(001)-oriented CN$_{2}$Zr$_{3}$ surface (Immm, no. 71), d$_{slab}$ = 9.9 Å by DFT-PBE -> electronic density of states near the Fermi level (within about 0.2 eV) 0.435 states/eV per atom
LiO$_{2}$V (R$\bar{3}$m, no. 166) by PW91 -> electronic density of states near the Fermi level (within about 0.2 eV) 0.537 states/eV per atom, mean Fermi velocity ⟨v$_{F}$⟩ 2.854 10⁵ m/s
Fe (Fm-3m), (001) surface, 3.6 Å film by WC -> electronic density of states near the Fermi level (within about 0.2 eV) 0.883 states/eV per atom, spin polarization near E$_{F}$ -39.16 %, largest local magnetic moment (spin contribution) 2.580 Bohr magnetons
(100)-oriented Al$_{3}$CoRu$_{2}$ surface (Cmmm, no. 65), d$_{slab}$ = 4.1 Å by DFT (r2SCAN) -> electronic density of states near the Fermi level (within about 0.2 eV) 1.149 states/eV per atom